DFT results

crystal & space group & system & functional & result \\
\hline
fcc Ir & Fm-3m & +1.5% biaxial strain in the (001) plane & MEAM (force field) & energy relative to the unstrained cell 12.01 meV/atom; mean in-plane stress, positive in tension 8.810 GPa \\
YGaN2 & P3m1 & -1% biaxial strain in the (0001) plane & SevenNet-l3i5 (machine-learned potential) & energy relative to the unstrained cell 1.380 meV/atom; mean in-plane stress, positive in tension -1.484 GPa \\
GaN & - & uniaxial strain ∥ [0001]: -3%, transverse dimensions constant & PET-OMAD-S (machine-learned potential) & energy relative to the unstrained cell 12.13 meV/atom; uniaxial stress, positive in tension -11.55 GPa \\
GaAs & - & ε_[110] = +1.2%, uniaxial & GFN1-xTB (tight binding) & energy relative to the unstrained cell 0.815 meV/atom; uniaxial stress, positive in tension 0.895 GPa \\
YAlN$_2$ & P3m1 & +2% (0001) biaxial strain & DFT (LDA) & energy relative to the unstrained cell 5.218 meV/atom; mean in-plane stress, positive in tension 3.032 GPa \\
zinc-blende AlP & F-43m & uniaxial strain ∥ [111]: +2%, transverse dimensions constant & RPBE & energy relative to the unstrained cell 4.186 meV/atom; uniaxial stress, positive in tension 3.141 GPa \\
Hf$_2$Pd & I4/mmm & (001) in-plane biaxial strain of +1%, no out-of-plane cell relaxation & SevenNet-0 (machine-learned potential) & energy relative to the unstrained cell 3.615 meV/atom; mean in-plane stress, positive in tension 2.886 GPa \\
ordered Mg$_{0.75}$Zn$_{0.25}$O & I4/mmm & (001) in-plane biaxial strain of +3.6%, no out-of-plane cell relaxation & DFT-PBEsol & energy relative to the unstrained cell 24.38 meV/atom; mean in-plane stress, positive in tension 11.07 GPa \\
Mo & - & -0.8% (001) biaxial strain & PET-OMat-S (machine-learned potential) & energy relative to the unstrained cell 3.089 meV/atom; mean in-plane stress, positive in tension -3.961 GPa \\
MgGeN$_2$ & P3m1 & (0001) in-plane biaxial strain of +1.5%, no out-of-plane cell relaxation & AM05 & energy relative to the unstrained cell 5.123 meV/atom; mean in-plane stress, positive in tension 4.385 GPa \\
Pd & - & +2.25% (001) biaxial strain & GFN1-xTB (tight binding) & energy relative to the unstrained cell -0.446 meV/atom; mean in-plane stress, positive in tension 0.728 GPa \\
rutile SnO2 & P42/mnm & -1.5% biaxial strain in the (001) plane & r2SCAN+D3(BJ) & energy relative to the unstrained cell 6.269 meV/atom; mean in-plane stress, positive in tension -5.253 GPa \\